[PBEsol] a single Ru adatom at an A step (with a square microfacet), with Ge in every third site of its edge, of Ru(0001) (remark: functionals disagree on its spin; the added element's arrangement is assumed): nearest-neighbour distance to Ru at the foot of the step = 2.45 Å, Bader partial charge at the base of the step = -0.03 e, absolute value of the Hirshfeld magnetic moment at the step's foot = 0.00 Bohr magnetons